Computed values

crystal & case & functional & remark & result \\
\hline
heavily O-doped AlN (P6₃mc) at a doping level of 6.7×10²⁰ cm⁻³ (1.39% of N replaced) & regularly spaced neutral dopants, constrained to the pristine r2SCAN cell, no SO coupling & TASK on r²SCAN geometries & the same calculation in HSE06 missed its lab check; the sampled k-points may miss some valleys & shift of the absorption edge to higher energy in the dopant-free host with the same number of extra electrons in jellium 0.770 eV; Drude effective mass of the pure host with as many conduction electrons on a homogeneous positive background 0.452 m_e; intraband plasma frequency of the pure host at equal electron doping with a homogeneous neutralizing background 1.43 eV \\
P-4m2 GaAlAs₂ with 6.8×10²⁰ Be atoms/cm³ occupying 6.25% of the Ga positions & ordered alloy phase, periodic dopants in the neutral charge state, undoped r2SCAN lattice vectors, spin-orbit effects omitted & HSE06 on r²SCAN geometries & this method missed its lab check & absorption-edge blueshift 0.256 eV; hole optical effective mass 0.470 m_e; intraband plasma frequency 1.42 eV \\
P-substituted ZnSe (F-43m, 1.56% P occupancy on the Se site, 3.4×10²⁰ cm⁻³) & regularly spaced neutral dopants, constrained to the pristine r2SCAN cell, no SO coupling & LAK on r²SCAN geometries & the same calculation in HSE06 missed its lab check & shift of the absorption onset to higher energy on adding as many holes to the rigid bands of the undoped host 0.178 eV; optical hole mass with E_F shifted rigidly in the undoped host bands to give the same hole count 0.702 m_e; unscreened intraband plasma energy ħω_p of the dopant-free host with the Fermi level rigidly shifted to the same hole density 0.821 eV \\
S-substituted InSb (F-43m, 6.25% S occupancy on the Sb site, 9.0×10²⁰ cm⁻³) & periodic dopant array, charge state q = 0, cell fixed to the undoped r2SCAN+rVV10 lattice, no SOC & HSE06 on r²SCAN geometries & this method missed its lab check & ΔE_BM (pristine host, rigid-band model, equal electron density) 1.222 eV; Drude effective mass of the dopant-free host with as many conduction electrons, modelled with rigid bands 0.201 m_e; unscreened Drude plasma frequency of the pure host with equivalent rigid-band electron doping 2.49 eV \\
Te-substituted GaAlAs₂ (P-4m2, 6.25% of the As sublattice, dopant concentration 1.4×10²¹ cm⁻³) & ordered alloy phase, periodic dopants in the neutral charge state, undoped r2SCAN lattice vectors, spin-orbit effects omitted & LAK on r²SCAN geometries & the same calculation in HSE06 missed its lab check & ΔE_BM (pristine host, rigid-band model, equal electron density) 0.372 eV; Drude effective mass of the dopant-free host with as many conduction electrons, modelled with rigid bands 0.386 m_e; unscreened Drude plasma frequency of the pure host with equivalent rigid-band electron doping 2.21 eV \\
Hf-doped GaN (P63mc, 6.25% of Ga sites substituted, 2.7×10²¹ cm⁻³) & regularly spaced neutral dopants, constrained to the pristine r2SCAN cell, no SO coupling & TASK on r²SCAN geometries & the same calculation in HSE06 missed its lab check & ΔE_BM (pristine host, rigid-band model, equal electron density) 2.227 eV; Drude effective mass of the dopant-free host with as many conduction electrons, modelled with rigid bands 0.603 m_e; unscreened Drude plasma frequency of the pure host with equivalent rigid-band electron doping 2.51 eV \\
F-doped Zn₂SnO₄ (P₄₁₂₂), 3.12% F_O, 1.5×10²¹ cm⁻³ & neutral dopants in a periodic supercell, site with 3 Zn and 1 Sn neighbours, lattice fixed at the undoped host's r2SCAN values, site symmetry 1, without spin-orbit coupling & r²SCAN & the same calculation in HSE06 missed its lab check; another form is close in energy, and other methods may prefer it & ΔE_BM (pristine host, rigid-band model, equal electron density) 1.375 eV; Drude effective mass of the dopant-free host with as many conduction electrons, modelled with rigid bands 0.471 m_e; unscreened Drude plasma frequency of the pure host with equivalent rigid-band electron doping 2.13 eV \\
ZnSe (F-43m) with 6.25% of the Zn atoms replaced by Al (1.4×10²¹ cm⁻³) & regularly spaced neutral dopants, constrained to the pristine r2SCAN cell, no SO coupling & HSE06 on r²SCAN geometries & this method missed its lab check; the sampled k-points may miss some valleys & shift of the absorption edge to higher energy in the dopant-free host with the same number of extra electrons in jellium 1.495 eV; Drude effective mass of the pure host with as many conduction electrons on a homogeneous positive background 0.388 m_e; intraband plasma frequency of the pure host at equal electron doping with a homogeneous neutralizing background 2.21 eV \\
Br-doped cubic ZnS (F-43m) with 1.56% of the S sites substituted (4.0×10²⁰ cm⁻³) & regularly spaced neutral dopants, constrained to the pristine r2SCAN cell, no SO coupling & LAK on r²SCAN geometries & the same calculation in HSE06 missed its lab check & ΔE_BM (pristine host, rigid-band model, equal electron density) 0.742 eV; Drude effective mass of the dopant-free host with as many conduction electrons, modelled with rigid bands 0.375 m_e; unscreened Drude plasma frequency of the pure host with equivalent rigid-band electron doping 1.21 eV \\
InAs (F-43m) with Sn on 3.12% of the As sites (5.6×10²⁰ cm⁻³) & periodic array of neutral dopants, at the undoped r2SCAN+rVV10 lattice, no spin-orbit coupling & TASK on r²SCAN geometries & the same calculation in HSE06 missed its lab check & absorption-edge blueshift 0.197 eV \\
C-substituted InSb (F-43m, 3.12% C occupancy on the Sb site, 4.5×10²⁰ cm⁻³) & periodic dopant array, charge state q = 0, cell fixed to the undoped r2SCAN+rVV10 lattice, no SOC & r²SCAN & the same calculation in HSE06 missed its lab check & shift of the absorption onset to higher energy on adding as many holes to the rigid bands of the undoped host 0.404 eV; optical hole mass with E_F shifted rigidly in the undoped host bands to give the same hole count 0.375 m_e; unscreened intraband plasma energy ħω_p of the dopant-free host with the Fermi level rigidly shifted to the same hole density 1.29 eV \\
β-Ga2O3 (C2/m) with I on 5.56% of the O sites (3.2×10²¹ cm⁻³) & periodic array of neutral dopants, site beside 3 Ga (1 of them tetrahedral), at the undoped r2SCAN lattice, no spin-orbit coupling & r²SCAN & the same calculation in HSE06 missed its lab check & ΔE_BM (pristine host, rigid-band model, equal electron density) 1.910 eV; Drude effective mass of the dopant-free host with as many conduction electrons, modelled with rigid bands 0.593 m_e; unscreened Drude plasma frequency of the pure host with equivalent rigid-band electron doping 2.72 eV \\